DFT results

crystal	space group	method	range-separation parameter of the model dielectric function [Å⁻¹]
La2Sr2O5	Cmcm	a fit to the RPA's screening (on r2SCAN's bands)	1.38